Ag3AuSe2 in R32 / DFT-PBEsol / incompressibility 70 GPa
cubic SnNi₂ in Fd3̄m, cubic / SevenNet-0 (machine-learned potential) / incompressibility 163 GPa
triclinic Hg₆S₂TeSe₃ in P1, triclinic / Stillinger-Weber (force field) / incompressibility 55 GPa
rhombohedral PbIn₂Au₂Sb in R3m, rhombohedral / SevenNet-l3i5 (machine-learned potential) / incompressibility 46 GPa
orthorhombic ordered Sn₀.₅Si₀.₂₅Ge₀.₂₅ in Imm2, orthorhombic / GFN1-xTB (tight binding) / incompressibility 68 GPa
tetragonal Pt₂Ti₂Ca in I4/mmm, tetragonal / PET-OMat-S (machine-learned potential) / incompressibility 108 GPa
trigonal ScInK₂S₄ in P3̄m1, trigonal / DFT-PBEsol / incompressibility 50 GPa
hexagonal InCuBa in P6̄m2, hexagonal / DFT (LDA) / incompressibility 45 GPa
IrAg2Cu3 in P2/m / SevenNet-l3i5 (machine-learned potential) / incompressibility 141 GPa
tetragonal Al₅ZrTaTi in P4/mmm, tetragonal / DFT-PBEsol / incompressibility 121 GPa
trigonal In₆N₂P₃As in P3m1, trigonal / hybrid DFT (HSE06) / incompressibility 78 GPa
orthorhombic NbZr₂HfN₄ in Pmm2, orthorhombic / DFT-PBEsol / incompressibility 284 GPa
cubic IrScMgGe in F4̄3m, cubic / DFT-PBEsol / incompressibility 134 GPa
Sc2InYN4 in Cmmm / DFT-PBEsol / incompressibility 191 GPa
hexagonal Al₃AuMg₃Si₂ in P6̄2m, hexagonal / PET-OMat-S (machine-learned potential) / incompressibility 78 GPa
InAlS3 in C2/m / HSE06+D3(BJ) / incompressibility 36 GPa